First-principles data

Crystal, Case, Functional, Remark, Result
Zn(iPr)2 adsorbed on bare Cu(111), "coverage 0.67 per nm², intact", r²SCAN+rVV10, "at best metastable, as a reacted form is lower in r2SCAN+rVV10", E_def(surface) 0.10 eV; energy cost of distorting the adsorbate from its free geometry to its adsorbed geometry 0.79 eV; ΔE_int of the deformed adsorbate and slab -2.37 eV; nonlocal dispersion contribution to the adsorption energy -0.68 eV
MgCp2 adsorbed on α-cristobalite SiO2(101) with 4.9 Si-CH3 per nm², "coverage 0.61 × 10¹⁴ cm⁻², molecular state", r²SCAN+rVV10, -, E_def(surface) 0.05 eV; energy cost of distorting the adsorbate from its free geometry to its adsorbed geometry 0.00 eV; ΔE_int of the deformed adsorbate and slab -0.56 eV; nonlocal dispersion contribution to the adsorption energy -0.39 eV
SF6 on 1 ML OH-capped 4H-SiC(0001) (one OH atop each top Si), "coverage 1.02 × 10¹⁴ cm⁻², molecular state", r²SCAN+rVV10, an idealized termination, E_def(surface) 0.00 eV; energy cost of distorting the adsorbate from its free geometry to its adsorbed geometry 0.00 eV; ΔE_int of the deformed adsorbate and slab -0.24 eV; nonlocal dispersion contribution to the adsorption energy -0.18 eV
InMe3 adsorbed on bare bixbyite In2O3(111), "coverage 0.56 × 10¹⁴ cm⁻², molecular state", r²SCAN+rVV10, "at best metastable, as a reacted form is lower in r2SCAN+rVV10", E_def(surface) 0.36 eV; energy cost of distorting the adsorbate from its free geometry to its adsorbed geometry 1.04 eV; ΔE_int of the deformed adsorbate and slab -3.04 eV; nonlocal dispersion contribution to the adsorption energy -0.47 eV
trimethyl(pyrrolidino)silane adsorbed on bare Co(0001), "coverage 0.68 per nm², intact", r²SCAN+rVV10, "at best metastable, as a reacted form is lower in r2SCAN+rVV10", E_def(surface) 0.27 eV; energy cost of distorting the adsorbate from its free geometry to its adsorbed geometry 0.30 eV; ΔE_int of the deformed adsorbate and slab -1.75 eV; nonlocal dispersion contribution to the adsorption energy -0.77 eV
Hf(NMe2)4 adsorbed on amorphous HfO2 with 6.7 OH per nm², "coverage 0.84 per nm², intact", r²SCAN+rVV10, "one small patch, and a learned potential made the glass; at best metastable, as a reacted form is lower in r2SCAN+rVV10; a bond of the surface opens", E_def(surface) 1.01 eV; energy cost of distorting the adsorbate from its free geometry to its adsorbed geometry 1.20 eV; ΔE_int of the deformed adsorbate and slab -4.36 eV; nonlocal dispersion contribution to the adsorption energy -0.70 eV
"TiF4 adsorbed on Si0.5Ge0.5(100)-(2×1), with one H on each dimer atom", "coverage 0.82 per nm², intact", r²SCAN+rVV10, one random arrangement of the alloy, E_def(surface) 0.02 eV; energy cost of distorting the adsorbate from its free geometry to its adsorbed geometry 0.04 eV; ΔE_int of the deformed adsorbate and slab -0.44 eV; nonlocal dispersion contribution to the adsorption energy -0.22 eV; adsorption-induced change in zero-point energy 0.01 eV; maximum harmonic frequency of the adsorbate 782 cm^-1
TiCl4 on clean β-Mo2N(001), "coverage 0.69 × 10¹⁴ cm⁻², molecular state", r²SCAN+rVV10, "the surface is metastable, as it has a lower form", E_def(surface) 0.57 eV; energy cost of distorting the adsorbate from its free geometry to its adsorbed geometry 3.26 eV; ΔE_int of the deformed adsorbate and slab -8.49 eV; nonlocal dispersion contribution to the adsorption energy -0.75 eV; adsorption-induced change in zero-point energy 0.03 eV; maximum harmonic frequency of the adsorbate 341 cm^-1
β-phase Si3N4(0001) with 6.0 NH2 and 6.0 NH per square nanometre and Cr(CO)6 adsorbed on it, "coverage 0.67 × 10¹⁴ cm⁻², molecular state", r²SCAN+rVV10, -, E_def(surface) 0.01 eV; energy cost of distorting the adsorbate from its free geometry to its adsorbed geometry 0.01 eV; ΔE_int of the deformed adsorbate and slab -0.45 eV; nonlocal dispersion contribution to the adsorption energy -0.32 eV
"HCOOH/NiAl(110), clean surface", "coverage 1.08 × 10¹⁴ cm⁻², molecular state", r²SCAN+rVV10, -, E_def(surface) 0.27 eV; energy cost of distorting the adsorbate from its free geometry to its adsorbed geometry 3.22 eV; ΔE_int of the deformed adsorbate and slab -4.40 eV; nonlocal dispersion contribution to the adsorption energy -0.25 eV; adsorption-induced change in zero-point energy 0.01 eV; maximum harmonic frequency of the adsorbate 3653 cm^-1
"NH2/Rh(111), clean surface", "coverage 1.01 × 10¹⁴ cm⁻², molecular state", r²SCAN+rVV10, -, E_def(surface) 0.15 eV; energy cost of distorting the adsorbate from its free geometry to its adsorbed geometry 0.03 eV; ΔE_int of the deformed adsorbate and slab -3.21 eV; nonlocal dispersion contribution to the adsorption energy -0.18 eV; adsorption-induced change in zero-point energy 0.20 eV; maximum harmonic frequency of the adsorbate 3517 cm^-1
"AlMe3 adsorbed on Pt(111), with a quarter layer of O in fcc hollows (2×2)", "coverage 0.94 × 10¹⁴ cm⁻², molecular state", r²SCAN+rVV10, "at best metastable, as a reacted form is lower in r2SCAN+rVV10", E_def(surface) 0.01 eV; energy cost of distorting the adsorbate from its free geometry to its adsorbed geometry 0.13 eV; ΔE_int of the deformed adsorbate and slab -1.10 eV; nonlocal dispersion contribution to the adsorption energy -0.56 eV